| Compound | Functional | Remark | Electron barrier [eV] | Hole barrier [eV] |
|---|---|---|---|---|
| P2₁/m Ta₂Se₃(101̄)/Immm RbO(001) stack | r²SCAN+rVV10 with HSE06 band edges | this method failed a lab check: a barrier's change between two metals on one substrate | 2.66 | 0.84 |
| a-Hf₂Tb₂O₇ gate dielectric on MoS₂ monolayer | r²SCAN with hybrid band edges | a learned potential made the glass; this method failed its lab check; 4f levels left out | 3.179 | 0.745 |